The (110) surface of ScV₄Ru₅ (P4/mmm, #123) (4.2 Å film) was studied in HSE, where its work function Φ equals 4.38 eV.
Within HSE, Mo substituting for Ti in rhombohedral BaTiO3 (R3m) (1 in 7) (remark: doubtful: it includes the strain energy of another functional's geometry) is found to have a substitution energy of 5.18 eV.
Within r²SCAN+D3(BJ)-ATM, Rb3Li2I5 (Immm) is found to have a volume of 37.8 Å3/atom.
Within HSE12, Y₃NiSn₅ (P31m, #157) is found to have a density of states N(E) averaged over approximately EF ± 0.4 eV of 0.433 states/eV per atom.
Within v2-sregTM, sodium at the aluminum position (Na_Al) in CuAl₂O₄ (I4₁/amd, #141) (1 in 8) is found to have a density of states N(E) averaged over approximately EF ± 0.4 eV of 0.311 states/eV per atom, a degree of spin polarisation around EF of -78.93 %, a total magnetization of the cell of 5.953 μ_B and a maximum local spin moment of 0.793 μ_B.
Within MACE-MPA-0 (machine-learned potential), Hf₃Zr₂S₆Se₄ (Cm, #8) (remark: doubtful: it includes the strain energy of another functional's geometry) is found to have a ΔHf of -1.47 eV atom⁻¹.
A neutral lanthanum-site vacancy (V_La) in LaRuRhAs₂ (I4̄m2, #119) (25-atom cell, from the pure elements) was studied in GGA-PBEsol, where its ΔEf equals 3.46 eV.
Within GGA-PBEsol, Sc4Ni2ZnGa (R-3m) (remark: without LO-TO splitting) is found to have a highest-frequency Γ mode without LO–TO splitting of 247 cm-1.
Within HSE, the (010) surface of AgTl₂CrCl₆ (C2/m, #12) (6.9 Å film) is found to have a calculated VBM–CBM gap of 2.95 eV.
Titanium at the hafnium position (Ti_Hf) in MgHfBi (I4/mmm, #139) (1 in 10) was studied in r²SCAN+SOC, where its density of states N(E) averaged over approximately EF ± 0.4 eV equals 0.438 states/eV per atom.
Within rev-vdW-DF2, a neutral selenium-site vacancy (V_Se) (next to 1 Pt and 2 Sn) in a sheet of Sn₂PtS₄Se₂ (27-atom cell) (remark: doubtful) is found to have an IP of 5.85 eV.
Bi substituting for Te (site 1 of 4) in In7GaTe4Se4 (Pm) (1 in 8) was studied in r²SCAN+D3(BJ), where its lattice parameter a equals 7.136 Å, its unit-cell edge length b equals 4.111 Å, its unit-cell parameter c equals 17.51 Å, its mean dopant-site bond length (CN = 3) equals 2.914 Å and its ΔV/V (per-atom volumes) equals -0.139 %.
A neutral arsenic self-interstitial (Asᵢ) in AsP₃ (R3, #146) (36-atom cell) was studied in r²SCAN, where its maximum host-atom displacement equals 2.090 Å.
Antimony at the tin position (Sb_Sn) in Ca₄Sn₃GeN₈ (R3̄m, #166) (1 in 6) was studied in HSE (remark: doubtful: it includes the strain energy of another functional's geometry), where its substitution energy equals 2.15 eV.
Within mBEEF, KCa2BiO5 (Immm) is found to have a calculated VBM–CBM gap of 1.96 eV.
KO3I (P21/m) was studied in GGA-PBEsol, where its minimum nearest-neighbour distance equals 1.822 Å.
Within HSE12s, neutral tungsten on the tantalum site (W_Ta) in TaNb₂WC₃ (R3m, #160) (28-atom cell) is found to have a density of states N(E) averaged over approximately EF ± 0.4 eV of 0.367 states/eV per atom.
Within HSE, the (101) surface of Zr₅Ag (P4/mmm, #123) (6.1 Å film) is found to have a calculated VBM–CBM gap of 0.00 eV.
Within OFR2, PoGa₂Se₄ (I4/m, #87) is found to have a conduction-band effective mass of 0.27 m_0.
Silver at the magnesium position (Ag_Mg) (site 1 of 3) in Mg₃CdZn₄S₈ (P3m1, #156) (1 in 9) was studied in DD-r²SCANH, where its calculated HOMO-LUMO energy gap ΔEHL equals 0.000 eV.
Zn substituting for Co (next to 9 Co and 3 Ir) in IrCo5 (P-62m) (1 in 30) was studied in r²SCAN, where its lattice parameter a equals 4.402 Å, its unit-cell parameter c equals 4.100 Å, its mean dopant-site bond length (CN = 12) equals 2.554 Å and its ΔV/V (per-atom volumes) equals 0.418 %.
rutile WO₂ (P4₂/mnm, #136) was studied in r²SCAN-L, where its density of states N(E) averaged over approximately EF ± 0.4 eV equals 0.288 states/eV per atom.
The (101) surface of Cr5Al (P4/mmm) (8.2 Å film) was studied in PBEsol+DMFT, where its largest screened d-shell local moment in the paramagnetic phase equals 4.415 μ_B and its instantaneous d-shell moment (maximum over sites) equals 4.494 μ_B.
The (100) surface of BaMg₂O₃ (Immm, #71) (3.5 Å film) was studied in rigid-ion Morse (force field), where its surface energy σ equals 1.27 J/m^2.
BaPbMgF₆ (Cmcm, #63) was studied in GAM (remark: doubtful: it includes the strain energy of another functional's geometry), where its Ba₂MgF₆–Pb₂MgF₆ mixing energy (I4/mmm endmembers as reference) equals -16.31 meV per atom.
NiAg₃Cu₂Al₈ (Pm, #6) was studied in EAM (force field) (remark: doubtful: it relaxed to a cell whose proportions differ from the given one's by over 8%), where its K0 equals 109 GPa.
AlGaSbAs (Cmmm, #65) was studied in DFT-LDA, where its volume equals 26.8 Å3/atom.
Within HSEsol+SOC, the (110) surface of IrRh₃ (Pmmm, #47) (6.6 Å film) is found to have a density of states N(E) averaged over approximately EF ± 0.2 eV of 0.848 states/eV per atom.
The (101) surface of Ag₂HgBr₄ (I4̄2m, #121) (5.4 Å film) was studied in TASK, where its CBM depth below vacuum equals 3.79 eV.
BaPbHfZrO₆ (F4̄3m, #216) was studied in GGA-PBEsol, where its volume equals 14.3 Å3/atom.
A neutral Pt-on-S antisite in SnPt2S2Se4 (C2/m) (27-atom cell) was studied in sX-LDA, where its calculated widest gap in the density of states around EF equals 0.859 eV and its calculated HOMO-LUMO energy gap ΔEHL equals 0.859 eV.
A 2D form of AsP (P2/m, #10) (2 layers) was studied in optB88-vdW, where its IP equals 5.22 eV.